First-principles data

At the r²SCAN+SOC level, MgLaPd<sub>2</sub>Zn(100) surface (I-4m2, #119) (4.0 Å thick film) (remark: doubtful) shows a density of states within about 0.2 eV of the Fermi energy of 0.497 states/eV per atom.

At the AM05 level, neutral fluorine at an interstitial site in Cd<sub>2</sub>HgZnS<sub>4</sub> (P1, #1) (32-site supercell, all Δμ = 0 relative to the elemental phases) (remark: doubtful: it includes the strain energy of another functional's geometry) shows a formation energy of -1.45 eV.

According to HSE, AuAl(100) surface (P4/nmm, #129) (10.6 Å thick film) (remark: doubtful: it includes the strain energy of another functional's geometry) has a γ<sub>surf</sub> of 1.07 J m-2.

At the AM05 level, MgCdZnTe<sub>3</sub> (C2, #5) shows a V/N of 32.7 Å3/atom.